Calculated properties

Calculations on Co2HfPt2 (I4/mmm, no. 139) with r2SCAN+rVV10 yield an average DOS within approximately ±0.2 eV of the Fermi level of 0.616 states/eV per atom, an electron spin polarization in an energy window around EF of -34.46 % and a maximum atom-resolved spin moment of 1.933 Bohr magnetons.